Compound, Case, Method, Remark, Isotropic part of the ¹³⁹La hyperfine tensor [MHz], Anisotropic ¹³⁹La hyperfine coupling constant b (A∥ = a + 2b) [MHz]
hexagonal La2O3, "F_O–Si_La complex, charge +1, spin 1/2, on the O site with 6 La at a mean 2.73 Å, about C1 symmetry, nucleus: La with 7 O at 2.34 to 2.79 Å, 3.85 Å from the atom with the most spin", PBEsol on HSE06 geometries, "hardly checked against measurements for such a metal; this charge is never the stable one; the cell is far too small for this state; the orbital term is left out, and may be large; the isotropic part lacks core polarization", 25.4, -0.34